According to DFT (PBEsol), calcium- and titanium-codoped wurtzite GaN, with 16.7% and 16.7% of cation sites occupied, respectively (stress-free, one quasi-random Ga32Ca8Ti8N48 cell) (remark: the same calculation in r2SCAN+rVV10 missed its lab check) has an optical permittivity perpendicular to c of 6.60 and an optical permittivity along c of 6.78.
According to optB88-vdW//rev-vdW-DF2, the surface reaction CH₃CHC(O)CHCHCCH(ads) + O(ads) → CH₂CHC(O)CHCHCCH(ads) + OH(ads) on Mo(110) (remark: not checked against measurements) has a reaction energy (each species adsorbed separately) of 0.58 eV.
According to B2GP-PLYP-D3(BJ)//ωB97X-D3(BJ), the gas-phase dissociative ionization e⁻ + HfCp2(NH2)2 → HfCp(NH2)2 + Cp⁺ + 2 e⁻ (remark: not checked against measurements) has a thermochemical threshold energy at 0 K of 12.33 eV.
At the PBEsol (partly with r2SCAN force constants) + T-matrix level, a N_As center in B3 AlAs (neutral) (remark: not checked against measurements) shows a resonant phonon-scattering frequency of 4.2 THz.
At the transition-state theory on r2SCAN+rVV10 level, the reaction O-H* + Ru(PhEt)(Et-chd) → O-Ru(PhEt)(Et-chd·H)* (Ru(PhEt)(Et-chd) = (1-ethyl-1,4-cyclohexadiene)(ethylbenzene)ruthenium) on non-crystalline TiO₂ with 4.1 surface OH groups per square nanometer (1.46 nm² cell, gas at 10 Pa) (remark: this method missed its lab check on sticking probabilities; a higher saddle may lie on the way; a lower path may exist; crowded by its periodic images; one patch of a glass that a learned potential made; the product can fall back, so it assumes a further step that takes 1 s; the saddle covers only part of the step) shows a log10 of the net rate per site in s⁻¹, ignoring competing reactions (150 °C) of -0.4, a log10 of the net rate per site in s⁻¹, ignoring competing reactions (250 °C) of -2.4, a log10 of the net rate per site in s⁻¹, ignoring competing reactions (350 °C) of -4.6 and a log10 of the net rate per site in s⁻¹, ignoring competing reactions (450 °C) of -6.2.
According to PBE0-D3(BJ)//ωB97X-D3(BJ), gas-phase RhF₂(NH₂) fragmentation yielding RhF₂ and NH₂ (remark: not checked against measurements; a ground state's spin is unsure) has a bond dissociation energy at 0 K of 1.88 eV.
According to r2SCAN meta-GGA, Ge at the coincidence interface of Cu(111) with Ru(0001) (one solute atom per 0.72 nm², matched at 13:12 surface cells, rotated by 16.1°, Ru strained by -2.7% and -2.7%) (remark: not checked against measurements; an idealized interface, with no sites tried inside the Ru; the conductor would break within itself first) has a free-surface segregation energy from a substitutional site in bulk Cu (negative if bound) (solute on the Ru fracture surface) of -0.94 eV.
According to DD-r2SCAN + one-dimensional multiphonon theory with HSE06 coupling, the Al_Hf-Hᵢ complex in m-HfO₂ (net spin 1 μB at charge +1 and 0 μB at charge 0) (remark: the same atoms are lower as another defect; the host also self-traps holes; from an extrapolated curve; such values missed their lab check badly, and real capture can be far faster) has a direct multiphonon capture cross-section at 300 K (hole capture at charge 0) of 5.4e-15 cm².
At the r2SCAN+rVV10 level, polar orthorhombic (Pca21) Hf0.5Zr0.5O2 with Ge on 6.25% of the cation sites ((111) film at -2% biaxial strain, one quasi-random Hf15Zr15Ge2O64 cell) shows a volume per cation site of 32.69 Å³, a mean polar displacement of the anions from their fluorite sites of 0.252 Å and a mean in-plane stress (positive if tensile) of -8.3 GPa.
According to rev-vdW-DF2//r2SCAN+rVV10, the reaction SiH4(g) → SiH3* + H* (dissociative adsorption) at the two atoms of one dimer (bare Si and bare Si) on clean Si(001)-2×1, with one Ge atom in the nearest like top site that isn't bonded to the site (2.36 nm² cell) (remark: not checked against measurements) has an adsorption energy before reaction (negative if bound) of -0.38 eV and a reaction energy (from the separated reactants to the product) of -2.02 eV.
According to a collision-limit estimate on r2SCAN-D4//PBE0-D3(BJ), the gas-phase reaction Fe(dmp)2 → Fe(dmp) + dmp (dmp: 3-dimethylaminopropyl) (remark: not checked against measurements; a ground state's spin is unsure) has a log10 of an upper bound on the high-pressure rate constant in s⁻¹ (200 °C) of -11.3, a log10 of an upper bound on the high-pressure rate constant in s⁻¹ (300 °C) of -5.5 and a log10 of an upper bound on the high-pressure rate constant in s⁻¹ (400 °C) of -1.5.
At the r2SCAN-D4//rev-vdW-DF2 level, solid Ga(C8H14NO)Cl2 (C8H14NO has SMILES CC([O-])=CC(C)=NC(C)C) (molecular crystal, space group P21/c, 4 formula units per primitive cell) (remark: the same calculation in rev-vdW-DF2 missed its lab check on differences between like compounds) shows a static sublimation energy (no vibrations) of 110.6 kJ/mol, a sublimation enthalpy at 298 K (estimated as the static energy minus 2RT) of 105.6 kJ/mol and a D4 dispersion part of the static sublimation energy of 58.5 kJ/mol.
According to r2SCAN meta-GGA, the coincidence interface of Si-terminated NiSi2(111) with Si-terminated 3C-SiC(111) (matched at 9:13 surface cells, rotated by 13.9°, SiC strained by 2.9% and 2.9%) (remark: not checked against measurements; an idealized interface) has a work of cleaving inside the NiSi2, leaving its interfacial layer attached of 2.30 J/m².
At the HSE06 on r2SCAN geometries level, an In atom (bonded to 5 O; to 6 O without the defect; 2.58 Å from the defect) at an O vacancy (charge +2; the missing O was bonded to 1 In and 3 Zn; nearest metals Zn at 1.9 Å, Zn at 2.1 Å, In at 2.6 Å, Zn at 2.9 Å and Ga at 3.3 Å) in amorphous InGaZnO₄ generated with a cooling rate of 270 K/ps (remark: such values missed their lab check, which had only other elements; a learned potential made the glass; includes a lasting rearrangement of the glass) shows a quadrupole coupling C_Q of ¹¹⁵In of 195 MHz.
At the r2SCAN+rVV10 level, Cl adsorbed on clean Ni(111), coverage 14.4 nm⁻² (0.62 nm² cell) (remark: a rebuilt layer, which a real surface needn't reach; from a provisional projection; its electronic state is in doubt) shows a mean ICOHP of the intact back bonds to Ni before the modification (surface Ni bonded to 1 Cl of the added atoms) of -1.08 eV and a mean ICOHP of the intact back bonds to Ni after the modification (surface Ni bonded to 1 Cl of the added atoms) of -1.06 eV.
According to PBEsol + Boltzmann transport with a constant mean free path, Sr₂Bi₃ [Pnna] (r2SCAN structure, axes c < b < a) (remark: the same calculation in r2SCAN missed its lab check; without dispersion, so weakly bound layers or chains may lie too far apart; so anisotropic that a polycrystal's value can lie far from the mean) has an ordinary weak-field Hall coefficient at 295 K (negative if electron-like) (field along a) of 2.24 ×10⁻¹⁰ m³/C, an ordinary weak-field Hall coefficient at 295 K (negative if electron-like) (field along b) of -13.2 ×10⁻¹⁰ m³/C, an ordinary weak-field Hall coefficient at 295 K (negative if electron-like) (field along c) of -11.8 ×10⁻¹⁰ m³/C and an ordinary weak-field Hall coefficient at 295 K (negative if electron-like) (averaged over directions) of -7.60 ×10⁻¹⁰ m³/C.
At the r2SCAN+rVV10 level, one H2 molecule on free-standing monolayer h-BN with a divacancy (dissociated and chemisorbed) (remark: bonds of the sheet break open; one such state, which may not be the lowest) shows a distance of its centre of mass from the sheet's mid-plane of 0.01 Å, a lateral distance of its centre of mass from the defect's centre of 0.18 Å, a Bader charge of the molecule's atoms together of -0.05 e, a shortest distance from the molecule's H to the sheet's N of 1.07 Å, a shortest distance from the molecule's H to the sheet's B of 1.39 Å and a H-H distance between the molecule's formerly bonded atoms of 2.079 Å.
At the DFT-LDA level, zinc- and silicon-codoped wurtzite GaN, with 16.7% and 16.7% of cation sites occupied, respectively (stress-free, one quasi-random Ga32Zn8Si8N48 cell, single domain) (remark: not checked against measurements) shows a piezoelectric constant e33 of 0.79 C/m², a piezoelectric constant e31 of -0.45 C/m², a piezoelectric constant e15 of -0.31 C/m² and a piezoelectric constant e31,f of a clamped film of -0.66 C/m².
According to HISS, F on O's site in amorphous In-Ga oxide (In:Ga = 1:2) (mean over sites) (remark: a learned potential made the glass; not checked against measurements; some sites trap no further electrons; some of its traps are shallow in r2SCAN, and may ionise in a larger cell) has a transition level below conduction band (+1/-1) of -0.23 eV.
At the r2SCAN+rVV10 level, a Si DB backed by three C atoms near the 4H-SiC(0001)/Al₂O₃ interface (0.8 Å into the 4H-SiC from interface 1, the Si face, (0001), of 4H-SiC against Al2O3, total charge 0, reaction: Si• + H2O → Si-OH + H) (remark: one path at one site in one model; an end point may not be fully relaxed; the path dips below its end; not checked against measurements) shows a reaction energy (final less initial state) of -0.50 eV.
At the RPBE on r2SCAN geometries level, W-site Sb in amorphous WN (mean over sites) (remark: not checked against measurements; a learned potential made the glass; only 2 sites gave a value; sites were chosen for an easy hop of the host's atom) shows a barrier to hop into a neighbouring W vacancy of 0.71 eV.
According to optB88-vdW//r2SCAN+rVV10, the reaction O-H* + Hf(NO3)4 → O-Hf(NO3)3* + HNO3 on OH-covered Cu₂O(100) (5.6 bridging OH per nm²), a model for native Cu oxide (1.43 nm² cell) (remark: not checked against measurements) has a reaction energy (from the separated reactants to the adsorbed products) of -1.27 eV, a reaction energy (from the separated reactants to the separated products) of -0.79 eV and a desorption energy of the gaseous product of 0.47 eV.
According to ωB97M-V without VV10//ωB97X-D3(BJ), gaseous Hf(NH2)3(NMe2) (name: triamido(dimethylamido)hafnium) (remark: not checked against measurements) has a mean static electronic polarizability of 15.8 Å³.
At the rev-vdW-DF2 level, the reaction Ru(Me-amd)(CO)* → Ru(CO)* + Me-amd* on Ru(10-11) (Me-amd: N,N'-dimethylacetamidinate) (remark: this method missed its lab check; close to its periodic image, so may depend on the cell's size) shows an activation barrier from the adsorbed reactant of 0.49 eV.